Ti2AlN (P63/mmc, No. 194), palladium diffusion via vacancies, Al-site substitutional–vacancy pair, vacancy also on the Al site / r2SCAN meta-GGA / Bader charge on Pd in the most stable configuration: -1.97 e / m_Pd, lowest-energy state: 0.03 μB / relaxation volume in the lowest-energy state: 0.1 Å³ / closest Pd-Ti contact in the lowest-energy structure: 2.81 Å / closest Pd-Al contact in the lowest-energy structure: 2.83 Å
AuAl2 (purple plague) (Fm-3m, No. 225), palladium diffusion via vacancies, Al-site substitutional–vacancy pair, vacancy also on the Al site / r2SCAN meta-GGA / q_Bader(Pd) at the transition state: -0.95 e / Pd magnetic moment at the saddle point: 0 μB / relaxation volume at the saddle point: 4.3 Å³ / closest Pd-Al contact in the saddle-point configuration: 2.51 Å / closest Pd-Au contact in the saddle-point configuration: 2.67 Å